Computed values

When the alpha-lead orthovanadate (001) surface is calculated with r2SCAN meta-GGA, the ionisation energy is 5.9 eV. When the Vac_Sn[0] defect in monoclinic SnIrTe (P2_1/c, #14) (Sn-rich conditions) is calculated with r2SCAN+rVV10, the formation enthalpy is 4.2 eV.